At the HSE06 ΔSCF on r2SCAN+rVV10 geometries level, a Si atom (in C3H7Cl2Si; bonded to C and 2 Cl, and to O of the surface) of the adsorbed product of the step O-H* + Si(nPr)Cl3 → O-Si(nPr)Cl2* + HCl on hydroxyl-covered (0001) face of alpha-Al$_{2}$O$_{3}$ bearing 15.3 bridged OH groups per square nanometre (at a coverage of 0.73/nm²) (remark: its lab check passed, but had no case like this; the product may have lower forms) shows a core-level Si 2p3/2 binding energy (from the vacuum level of the adsorbate-free surface, calibrated to one measured line) of 106.63 eV.
According to RPBE ΔSCF on r2SCAN+rVV10 geometries, a Si atom (in C3H9Si; bonded to 3 C, and to Si of the surface) of reacted SiMe3Cl (split into C3H9Si (on Si and Ti) and Cl (on Ti)) on bare C54-TiSi2(001) (coverage 0.64 per nm²) (remark: its lab check passed, but had no case like this; the thin slab distorts; the surface is metastable, as it has a lower form; other products may be lower) has a core-level Si 2p3/2 binding energy (from the Fermi level, calibrated to one measured line) of 100.07 eV and a core-level Si 2p3/2 binding-energy shift (relative to the substrate's own line) of 1.00 eV.
At the r2SCAN ΔSCF on r2SCAN+rVV10 geometries level, a Si atom (in Cl2HSi; bonded to H and 2 Cl, and to Si of the surface) of the adsorbed product of the step Si-H* + SiHCl3 → Si-SiHCl2* + HCl on hydrogen-passivated Si(100)-2×1 surface with a single H on every dimer atom (at a coverage of 0.85/nm²) (remark: its lab check passed, but had no case like this; the product may have lower forms) shows a core-level Si 2p3/2 binding energy (from the vacuum level of the adsorbate-free surface, calibrated to one measured line) of 106.40 eV, a core-level Si 2p3/2 binding-energy shift (relative to the substrate's own line) of 2.56 eV, an initial-state part of the Si 2p3/2 shift (relative to the substrate's own line) of 1.52 eV and a final-state (screening) part of the Si 2p3/2 shift (relative to the substrate's own line) of 1.04 eV.
According to r2SCAN ΔSCF on r2SCAN+rVV10 geometries, a surface Si atom (bonded to 3 Co and 3 Si, and to S of the adsorbate; level with the adsorbate-free surface's top heavy atom) beside reacted SF4 (split into FS (on Co and Si) and 3 × F (on Si)) on bare CoSi$_{2}$(111) slab whose topmost trilayer is Si–Co–Si (at a coverage of 0.91/nm²) (remark: its lab check passed, but had no case like this; other products may be lower) has a core-level Si 2p3/2 binding energy (from the Fermi level, calibrated to one measured line) of 99.38 eV, a core-level Si 2p3/2 binding-energy shift (relative to the substrate's own line) of 0.00 eV, an initial-state part of the Si 2p3/2 shift (relative to the substrate's own line) of 0.05 eV and a final-state (screening) part of the Si 2p3/2 shift (relative to the substrate's own line) of -0.05 eV.
According to PBEsol ΔSCF on r2SCAN+rVV10 geometries, a Si atom (in C4H11O3Si; bonded to 3 O, and to O of the surface) of the adsorbed product of the step O-Si(OEt)3* + H2O → O-Si(OH)(OEt)2* + EtOH (earlier: Si(OEt)4 binds at O-H and loses OEt as EtOH) on amorphous SiO2 with 4.1 OH per nm² (coverage 0.69 per nm²) (remark: its lab check passed, but had no case like this; one small patch, and a learned potential made the glass; the surface is metastable, as it has a lower form; the product may have lower forms) has a core-level Si 2p3/2 binding energy (from the vacuum level of the adsorbate-free surface, calibrated to one measured line) of 107.95 eV and a core-level Si 2p3/2 binding-energy shift (relative to the substrate's own line) of -0.64 eV.
According to HSE06 ΔSCF on r2SCAN+rVV10 geometries, a surface Si atom (bonded to H, Si and Ge, and to Si of the adsorbate; 0.1 Å above the adsorbate-free surface's top heavy atom) beside reacted SiF2 (inserted into a surface Ge-Si bond) on H-terminated Si$_{0.5}$Ge$_{0.5}$(100)-(2×1) (one H per dimer atom) (at a coverage of 0.82/nm²) (remark: its lab check passed, but had no case like this; one random arrangement of the alloy; other products may be lower) has a core-level Si 2p3/2 binding energy (from the vacuum level of the adsorbate-free surface, calibrated to one measured line) of 104.17 eV and a core-level Si 2p3/2 binding-energy shift (relative to the substrate's own line) of 0.17 eV.
At the PBEsol ΔSCF on r2SCAN+rVV10 geometries level, a Si atom (in C5H13O2Si; bonded to 2 O and C, and to N of the surface) of the adsorbed product of the step N-H* + Si(nPr)(OMe)3 → N-Si(nPr)(OMe)2* + MeOH on β-Si$_{3}$N$_{4}$(0001) (6.0 NH$_{2}$/nm², 6.0 NH/nm²) (at a coverage of 0.67/nm²) (remark: its lab check passed, but had no case like this; the product may have lower forms) shows a core-level Si 2p3/2 binding energy (from the vacuum level of the adsorbate-free surface, calibrated to one measured line) of 105.47 eV and a core-level Si 2p3/2 binding-energy shift (relative to the substrate's own line) of 0.92 eV.
According to RPBE ΔSCF on r2SCAN+rVV10 geometries, a Si atom (bonded to 3 H and N; one of 2 alike) of intact adsorbed trisilylamine on pristine TiN(100) (at a coverage of 0.86/nm²) (remark: its lab check passed, but had no case like this; at best metastable, as a reacted form is lower) has a core-level Si 2p3/2 binding energy (from the Fermi level, calibrated to one measured line) of 102.08 eV.
According to HSE06 ΔSCF on r2SCAN+rVV10 geometries, a Si atom (bonded to 4 F, and to 2 O of the surface) of intact adsorbed SiF4 on bare a-InGaZnO$_{4}$ (at a coverage of 0.86/nm²) (remark: its lab check passed, but had no case like this; one small patch, and a learned potential made the glass) has a core-level Si 2p3/2 binding energy (from the vacuum level of the adsorbate-free surface, calibrated to one measured line) of 109.41 eV.
At the HSE06 ΔSCF on r2SCAN+rVV10 geometries level, a Si atom (in Cl3Si; bonded to 3 Cl, and to F of the surface) of reacted SiCl4 (split into Cl3Si (on F) and Cl (on Al)) on AlN(0001) with 75% F coverage relative to the top-layer Al sites (at a coverage of 1.00/nm²) (remark: its lab check passed, but had no case like this; the slab has an unscreened polarization field; the slab's own field lowers the top's lines by roughly 0.55 eV against the substrate's; other products may be lower) shows a core-level Si 2p3/2 binding energy (from the vacuum level of the adsorbate-free surface, calibrated to one measured line) of 111.07 eV.
According to PBEsol ΔSCF on r2SCAN+rVV10 geometries, a Si atom (in C3H9Si; bonded to 3 C, and to N of the surface) of reacted SiMe3Cl (split into C3H9Si (on N) and Cl (on Hf)) on aminated monoclinic HfO2(001), with 3.8 bridging NH2 and 3.8 bridging OH per nm² (coverage 0.95 per nm²) (remark: its lab check passed, but had no case like this; the surface is metastable, as it has a lower form; other products may be lower) has a core-level Si 2p3/2 binding energy (from the vacuum level of the adsorbate-free surface, calibrated to one measured line) of 105.45 eV.
At the PBEsol ΔSCF on r2SCAN+rVV10 geometries level, a Si atom (bonded to 2 H, and to 2 Ru and 2 Al of the surface) of intact adsorbed SiH3 on pristine RuAl(110) (at a coverage of 1.00/nm²) (remark: its lab check passed, but had no case like this; partly dissociated, with a bond stretched by over 18%; at best metastable, as a reacted form is lower) shows a core-level Si 2p3/2 binding energy (from the Fermi level, calibrated to one measured line) of 99.52 eV.